{"compound": "dimerized Si(100)-(2×1) with one terminal Si-Cl bond per dimer atom", "system": "etch step (*Si)2(*SiCl)SiCl + HCl(g) → (*Si)(*SiCl)SiCl2 + *SiH (HCl breaking the Si-Si back bond; biaxially strained by +2%), computational cell spanning 1.23 nm² in the surface plane", "method": "r2SCAN+rVV10", "Si-Cl distance at the transition state (a bond that the reaction forms) [Å]": 2.95, "Si-H distance at the transition state (a bond that the reaction forms) [Å]": 1.71, "scissile Cl–H bond length in the transition structure [angstrom]": 1.82, "scissile Si–Si bond length in the transition-state geometry [angstrom]": 2.75, "transition-state imaginary frequency ν‡ (lower limit) [1/cm]": 548}
{"compound": "TMS-functionalized amorphous SiO2 with 2.1 O-TMS groups/nm² and 2.1 OH groups/nm²", "system": "etch step (*O)3Si(OH) + HCl(g) → (*O)2SiCl(OH) + *OH (HCl breaking the Si-O back bond), Si center with Si-O distances of 1.61, 1.61, 1.62 and 1.65 Å before reaction, 1.65 Å bond cleaved, 1.45 nm² simulation cell", "method": "r2SCAN+rVV10", "remark": "one patch of a glass that a learned potential made; one site of one small amorphous model; the reference surface relaxed to a lower form", "Si-Cl distance at the transition state (a bond that the reaction forms) [Å]": 2.45, "O-H distance at the transition state (a bond that the reaction forms) [Å]": 1.01, "scissile Cl–H bond length in the transition structure [angstrom]": 1.93, "scissile Si–O bond length in the transition structure [angstrom]": 1.91}